{"formula": "orthorhombic CsB2C4", "sg": "Amm2", "xc": "r2SCAN", "ρ_calc [g/cm^3]": 3.10, "E_compound − E_competing phases [meV atom⁻¹]": 53, "cohesive energy (E_coh) [eV atom⁻¹]": 6.25, "DOS(EF) [per eV per atom]": 0.30}
{"formula": "NaBiS2", "sg": "Cccm", "xc": "r²SCAN+rVV10", "ρ_calc [g/cm^3]": 5.30, "E_compound − E_competing phases [meV atom⁻¹]": 12, "cohesive energy (E_coh) [eV atom⁻¹]": 3.34}